DFT results

crystal	case	method	remark	shortest interfacial O-Hf bond, adsorbate O to substrate Hf [Å]	shortest interfacial Al-O bond, adsorbate Al to substrate O [Å]	largest Δr(Al–O) upon adsorption [Å]	largest Δr(C–O) upon adsorption [Å]	largest Δr(Al–C) upon adsorption [Å]
AlMe2(OiPr) adsorbed on fluorinated monoclinic HfO2(001), with 7.6 bridging F per nm²	undissociated, 0.95 molecules/nm²	r2SCAN+rVV10	one of several forms of this termination; the surface is metastable, as it has a lower form	2.11	1.87	0.165	0.044	0.017